Computed values

Compound  Method  Density ρ [g/cm^3]
double perovskite Ba2LuTaO6  r2SCAN+U  8.19